DFT results

We ran HSE06 on r2SCAN+rVV10 geometries on NaCl-type AlN with 33.3% Ca and 16.7% Ta substitution on the cation sublattice (stress-free, one quasi-random Al24Ca16Ta8N48 cell) (remark: not checked against measurements) and found that its highest occupied level relative to that of the wurtzite phase, aligned at the anions is -0.37 eV and its shift of the conduction band minimum from its wurtzite-phase value, referenced to the anions is -0.39 eV.
When zinc blende AlN with Ca on 25% of the cation sites and Zr on 25% of the cation sites (stress-free, one quasi-random Al24Ca12Zr12N48 cell) is calculated with HSE06 on r2SCAN+rVV10 geometries (remark: not checked against measurements), the highest occupied level relative to that of the wurtzite phase, aligned at the anions is -0.06 eV and the shift of the conduction band minimum from its wurtzite-phase value, referenced to the anions is -0.19 eV.